According to r2SCAN+rVV10, the reaction Al-O + H2 → Al-H + H-O of one molecule with one Al-O bond in amorphous Al2SiO5 (at one 1.74 Å bond picked as typical, with the attacked Al bonded to 4 O, and the leaving O to 3 Al at angles of 100° and 129° to the bond, in the product) (remark: a learned potential made the glass; other bonds change too; the attacked bond doesn't fully break) has an Al–O distance for the scissile bond (attacked to departing atom) of 1.98 Å, an interatomic distance from the attacked Al center to the attacking H of the reacting molecule of 1.61 Å, an internuclear distance r between the attacking and transferred H atoms of the molecule of 3.15 Å and a separation between the departing oxygen and the hydrogen being transferred of 0.98 Å.